DFT results

We ran DFT (PBE) on Cu15Al4 (space group P4/mmm) and found that its DOS near E_F (about ±0.4 eV) is 0.300 states/eV per atom.
When Sn2VMoSe8 (space group P2/m) (at 2 gigapascals) is calculated with DFT (LDA), the cell volume per atom is 21 Å^3/atom.
When Sn3TiO8 (space group Immm) (uniaxially strained by -3% along [100]) is calculated with PET-MAD-S 1.6 (machine-learned potential) (remark: without LO-TO splitting), the highest-frequency Γ mode without LO–TO splitting is 777 cm-1.
We ran SCAN on NbHfSrBaO6 (space group F-43m) and found that its cell volume per atom is 14 Å^3/atom.
Experimentally, RhTe2 (phase not stated) has a band gap of 0 eV (a metal, no gap). We ran WC on 1T-RhTe2 (space group P-3m1) and found that its calculated band gap E_g is 0.0 eV.
We ran DFT (r2SCAN) on Nb2Hf3O10 (space group I4/mmm) and found that its cell volume per atom is 10 Å^3/atom.
We ran DFT (PBE) on TaCu3Se2S2 (space group Cmm2) and found that its calculated minimum vertical band gap is 2.161 eV.
As measured, ZrO2 (cubic, Fm-3m) has a bulk modulus of 239 GPa (film, nanostructure, nanocrystalline, 5-10 nm grains, stabilizer-free, derived from indentation, nanoindentation). When cubic zirconium(IV) oxide (space group Fm-3m) is calculated with DFT (PBEsol) (remark: doubtful), the bulk modulus is 255 GPa.
When Mn4MgGe (space group Pmc2_1) is calculated with DFT (PBE), the unit-cell edge length a is 3.977 Å, the unit cell dimension b is 7.818 Å and the c-axis length is 5.315 Å.
In the lab, TiO2 (anatase, I41/amd) shows an electron mass of 1 m_e (smallest effective mass, slightly oxygen-deficient). When TiO2 (space group P63/mmc) is calculated with DFT (PBE), the electron effective mass is 1.03 m0.
We ran MEAM (force field) on Ni6FeMn (space group P4/mmm) (at 10 gigapascals) and found that its cell volume per atom is 11 Å^3/atom.
When Zr4Ge3Sn (space group P3m1) is calculated with PET-MAD-S 1.6 (machine-learned potential), the arithmetic mean of the Voigt and Reuss shear moduli is 14.86 GPa, the E_Hill is 42.38 GPa, the c11 is 99.90 GPa, the c12 is 98.19 GPa, the c13 is 73.47 GPa and the c33 is 182.7 GPa.
We ran DFT (PBE) on WTaC2 (space group P4/mmm) (constrained to the TaNbC2 lattice) and found that its DOS near E_F (about ±0.2 eV) is 0.429 states/eV per atom, its mean Fermi velocity ⟨v_F⟩ is 7.866 10⁵ m/s, its arithmetic mean of the Voigt and Reuss shear moduli is 185.0 GPa, its E_Hill is 459.4 GPa, its c11 is 525.9 GPa and its c12 is 253.1 GPa.
We ran DFT (PBEsol) on GaScAl2O6 (space group R3) (-1.5% biaxial strain in the (0001) plane) and found that its cell volume per atom is 9 Å^3/atom.
We ran DFT (LDA) on AlGa2As3 (space group P3m1) and found that its hole eff. mass (directional harmonic avg.) is 0.143 m0.
We ran MACE-MPA-0 (machine-learned potential) on La2VMnS6 (space group Fm-3m) (remark: not the ground state) and found that its ΔE_f is -1.2 eV per atom.